First-principles data

Pd3Li (space group Pm-3m), (111) surface, 9.0 Å film | LDA (remark: doubtful: it includes the strain energy of another functional's geometry) | surface energy: 1.57 J/m2
Se (space group P3121), neutral H interstitial, 27-atom cell, from the pure elements | LDA (remark: doubtful: it includes the strain energy of another functional's geometry) | defect formation energy: 0.33 eV
PdCu₃ (space group R3̄m), zinc incorporated on the palladium sublattice, doped with 11.1% zinc and biaxially strained by -1% in the (111) plane | r²SCAN | density of states within about 0.4 eV of the Fermi level: 0.297 states/eV per atom
oP10-iron tetraboride, (0 1 0) surface, 7.9 Å thick | PET-OMat-S (machine-learned potential) | surface energy: 3.81 J/m2
A7 antimony, (0001) surface, 7.3 Å thick | PW91 | density of states within about 0.2 eV of the Fermi level: 0.095 states/eV per atom
WGeSi (space group P4/nmm), (1 0 0) surface, 8.1 Å thick | PBE (remark: doubtful: it includes the strain energy of another functional's geometry) | surface energy: 2.20 J/m2
Ge₅STe₄ (space group Cm) | MACE-MPA-0 (machine-learned potential) | volume: 27.1 Å³/atom
Cd2SnSiO6 (space group R3) | HSE06@PBE | theoretical band gap: 2.25 eV